Computed values

[vdW-DF2] rhombohedral Mg₄Zn₃O₇ (No. 166), R-3m order with 14% unlike pairs (remark: doubtful: it includes the strain energy of another functional's geometry): heat of formation = -2.47 eV per atom
[r²SCAN] Cd3Hg2S2Te3 (Cm), -3% biaxial strain in the (001) plane (remark: doubtful: it includes the strain energy of another functional's geometry): ΔE vs. the undeformed cell = 21.58 meV/atom